Formula & Symmetry & Case & Method & Remark & Result \\
\hline
MgCu$_{4}$Zn & F-43m & - & rVV10 & - & electronic DOS in a window of about ±0.2 eV centered on the Fermi energy 0.380 states/eV per atom \\
Sr$_{3}$AsSb & Pmmn & - & HSE06 & - & ΔH$_{f}$ -1.22 eV atom⁻¹ \\
KNa$_{2}$BiBr$_{6}$ & R3 & +1.6% biaxial strain parallel to (0001) & PBEsol & - & lowest optical-branch frequency at the BZ center (negative for an imaginary mode) 41.75 cm⁻¹ \\
MnRuRhGe & F-43m & - & PBEsol & - & ΔH$_{f}$ -0.32 eV atom⁻¹ \\
B$_{4}$P$_{2}$BiSb & P-4m2 & - & PBEsol & - & elastic tensor component C$_{44}$ 112.7 GPa; Voigt-Reuss-Hill Poisson ratio ν$_{VRH}$ 0.186; longitudinal sound velocity v$_{l}$ (polycrystalline) 6.516 km/s; polycrystalline shear wave velocity 4.047 km/s; Debye temperature from elastic constants 540.0 K \\
CaBi2TiO6 & R3 & - & r²SCAN & - & ΔH$_{f}$ -2.30 eV atom⁻¹ \\
IrSnSe$_{4}$ & C2/m & +0.8% biaxial strain parallel to (100) & vdW-DF3-opt2 & - & electronic DOS in a window of about ±0.2 eV centered on the Fermi energy 0.665 states/eV per atom \\
CsRbLi$_{4}$BiSb & Pmm2 & at 4 GPa & vdW-DF2 & - & lowest optical-branch frequency at the BZ center (negative for an imaginary mode) 46.00 cm⁻¹ \\
K4SeSO6 & P3m1, #156 & - & OFR2 & - & CBM effective mass 1.85 m0 \\
Li$_{2}$ScYSe$_{4}$ & P2/m & - & PET-MAD-S 1.6 (machine-learned potential) & - & mean atomic volume 21.8 A^3/atom \\
Pt$_{5}$Ge & C2/m & - & r²SCAN & - & calculated energy band gap 0.00 eV \\
ZrSnO$_{4}$ & I4$_{1}$/a & - & SevenNet-0 (machine-learned potential) & - & mean atomic volume 11.9 A^3/atom \\
Ti$_{3}$MoRu$_{2}$ & Cmmm & - & HSE06 & - & ΔH$_{f}$ -0.66 eV atom⁻¹ \\
Pb$_{2}$ZnSSe$_{2}$ & Imm2 & - & LDA & - & mean atomic volume 23.1 A^3/atom \\
SrCd$_{4}$Se$_{2}$S$_{3}$ & Immm & - & GW (G0W0@HSE06) & - & calculated energy band gap 1.42 eV \\
Cs$_{4}$SnPb$_{3}$Sb$_{4}$ & P3m1 & - & PBEsol & doubtful & static relative permittivity 17.2 \\